Calculated properties

Be₂ZnSe₂Te in No. 119
functional: GGA-PBEsol
c33: 105.6 GPa
c44: 50.18 GPa
Poisson's ratio (Voigt–Reuss–Hill average): 0.256
speed of sound (longitudinal, polycrystalline): 4.899 km s⁻¹
v_t (polycrystal): 2.805 km s⁻¹
Debye temperature from elastic constants: 339.4 K

Ti₃MnFe₂ in No. 123
functional: TM
average volume per atom: 13 Å3/atom

Li₂AuTaSe₂S₂ in No. 42
functional: r2SCAN meta-GGA
orientationally averaged effective hole mass (harmonic average): 1.103 m₀

LaAgPb in No. 186
functional: HSE06 hybrid DFT
c33: 86.66 GPa
c44: 43.38 GPa
Poisson's ratio (Voigt–Reuss–Hill average): 0.245
speed of sound (longitudinal, polycrystalline): 3.495 km s⁻¹
v_t (polycrystal): 2.032 km s⁻¹
Debye temperature from elastic constants: 222.1 K

HgCd₄Se₂Te₃ in No. 160, with the lattice vectors of HgZn₄Se₂Te₃
functional: HSE06 hybrid DFT
theoretical minimum direct band gap: 1.066 eV

Sc₆In₂N in No. 225
functional: HSE06 hybrid DFT
density of states N(E) averaged over approximately E_F ± 0.2 eV: 0.729 states/eV per atom

MgNbCu₄ in No. 216
functional: MS0
heat of formation: 0.0 eV/atom

LaCO in No. 12
functional: GGA-PBEsol
remark: doubtful
orientationally averaged effective hole mass (harmonic average): 2.113 m₀

NiIrSn₈ in No. 21
functional: SevenNet-0 (machine-learned potential)
average volume per atom: 24 Å3/atom

C₁₀H₆O₆ in No. 15, at p = 0.5 GPa
functional: evGW0@r²SCAN
theoretical bandgap energy: 5.0 eV

Cu₂ZnTiSe₄ in No. 121
functional: DFT-LDA
theoretical minimum direct band gap: 0.518 eV

MgSc₂Se₂S₂ in No. 5
functional: mTASK
remark: doubtful
effective mass of electrons: 1.54 m₀

TaWV₂S₈ in No. 25, ferromagnetic configuration
functional: rev-vdW-DF2
net magnetic moment μ: 0.1 Bohr magnetons per atom

BaSr₂S₃ in No. 12
functional: PBEsol+SOC
orientationally averaged effective hole mass (harmonic average): 0.534 m₀
energy per atom referenced to the Immm atomic arrangement: -3.378 meV atom⁻¹

CrGeO₃ in No. 51, ferromagnetic configuration
functional: rVV10
theoretical density: 4.607 g/cm3
⟨d_NN⟩: 1.858 angstrom

FeRh₄ZnPb₂ in No. 123
functional: r2SCAN meta-GGA
theoretical bandgap energy: 0.0 eV